{"formula": "BaSrIrMg", "sg": "R3m", "case": "-2.4% biaxial strain in the (0001) plane", "xc": "OFR2", "electronic DOS in a window of about ±0.2 eV centered on the Fermi energy [states/eV per atom]": 0.780}
{"formula": "Sc5Bi4Te", "sg": "I4/mmm, no. 139", "xc": "BEEF-vdW", "electronic DOS in a window of about ±0.2 eV centered on the Fermi energy [states/eV per atom]": 0.352}
{"formula": "MoIr3Co2", "sg": "P-6m2, no. 187", "case": "at the lattice parameters of MoCu3Co2", "xc": "r²SCAN", "electronic DOS in a window of about ±0.2 eV centered on the Fermi energy [states/eV per atom]": 0.703, "spin polarization P close to the Fermi level [%]": -26.62, "largest local magnetic moment (spin contribution) [Bohr magnetons]": 1.913}
{"formula": "Sn2SiGe2", "sg": "R3m", "case": "+2.4% biaxial strain in the (0001) plane", "xc": "TM", "electronic DOS in a window of about ±0.2 eV centered on the Fermi energy [states/eV per atom]": 0.078}
{"formula": "Hf2NbSe2Te4", "sg": "P3m1, no. 156", "case": "+1.5% (0001) biaxial strain", "xc": "LDA", "electronic DOS in a window of about ±0.2 eV centered on the Fermi energy [states/eV per atom]": 0.405}
{"formula": "LaAuInGa2", "sg": "Imm2", "xc": "WC", "electronic DOS in a window of about ±0.2 eV centered on the Fermi energy [states/eV per atom]": 0.302}
{"formula": "Nb6Cr2Sn", "sg": "Imm2, no. 44", "case": "-1.5% (001) biaxial strain", "xc": "LDA", "electronic DOS in a window of about ±0.2 eV centered on the Fermi energy [states/eV per atom]": 1.038}
{"formula": "1T-NbSe2", "case": "ε_[11-20] = +2.4%, uniaxial", "xc": "LDA", "electronic DOS in a window of about ±0.2 eV centered on the Fermi energy [states/eV per atom]": 0.564, "Fermi velocity averaged over the Fermi surface [10⁵ m/s]": 4.893, "E_strain [meV atom⁻¹]": 4.909, "uniaxial stress (+ tensile, − compressive) [GPa]": 3.109}
{"formula": "CoPt7", "sg": "I4/mmm, no. 139", "case": "biaxially strained by +1.6% in the (001) plane, cell otherwise fixed", "xc": "SOGGA", "electronic DOS in a window of about ±0.2 eV centered on the Fermi energy [states/eV per atom]": 1.411, "spin polarization P close to the Fermi level [%]": -24.16, "largest local magnetic moment (spin contribution) [Bohr magnetons]": 2.075, "E_strain [meV atom⁻¹]": 13.85, "average in-plane stress (tensile positive) [GPa]": 9.258}
{"formula": "Pt2Se3", "sg": "R-3m, no. 166", "case": "-3% (0001) biaxial strain", "xc": "rev-vdW-DF2", "electronic DOS in a window of about ±0.2 eV centered on the Fermi energy [states/eV per atom]": 0.285, "E_strain [meV atom⁻¹]": 20.54, "average in-plane stress (tensile positive) [GPa]": -5.313}
{"formula": "SbPS", "sg": "P4/nmm, no. 129", "xc": "SCAN+rVV10", "electronic DOS in a window of about ±0.2 eV centered on the Fermi energy [states/eV per atom]": 0.251}
{"formula": "Mn4NiIr3", "sg": "I4/mmm", "xc": "PBEsol", "electronic DOS in a window of about ±0.2 eV centered on the Fermi energy [states/eV per atom]": 0.942, "spin polarization P close to the Fermi level [%]": 25.57, "largest local magnetic moment (spin contribution) [Bohr magnetons]": 3.306, "E_MCA (positive: easy axis, negative: easy plane) [meV atom⁻¹]": -0.318, "MAE per unit volume (positive for easy-axis anisotropy) [MJ/m³]": -3.879, "orbital part of the moment on the most strongly magnetic element [Bohr magnetons]": 0.071}
{"formula": "Fe3CoAl4", "sg": "P4/mmm, no. 123", "xc": "PBEsol", "electronic DOS in a window of about ±0.2 eV centered on the Fermi energy [states/eV per atom]": 0.891, "spin polarization P close to the Fermi level [%]": -65.99, "largest local magnetic moment (spin contribution) [Bohr magnetons]": 0.718, "E_MCA (positive: easy axis, negative: easy plane) [meV atom⁻¹]": -0.009, "MAE per unit volume (positive for easy-axis anisotropy) [MJ/m³]": -0.129, "orbital part of the moment on the most strongly magnetic element [Bohr magnetons]": 0.038}
{"formula": "AuGaSTe", "sg": "P3m1, no. 156", "case": "at the lattice parameters of InGaSTe", "xc": "rev-vdW-DF2", "electronic DOS in a window of about ±0.2 eV centered on the Fermi energy [states/eV per atom]": 0.421}
{"formula": "MoRu3", "sg": "Pmm2, no. 25", "case": "ε_[010] = +2%, uniaxial", "xc": "BLYP", "electronic DOS in a window of about ±0.2 eV centered on the Fermi energy [states/eV per atom]": 0.951, "Fermi velocity averaged over the Fermi surface [10⁵ m/s]": 4.588}
{"formula": "NbRhCo4", "sg": "F-43m", "case": "spins up-up-down-down", "xc": "MS-PBEl", "electronic DOS in a window of about ±0.2 eV centered on the Fermi energy [states/eV per atom]": 1.339, "largest local magnetic moment (spin contribution) [Bohr magnetons]": 1.100}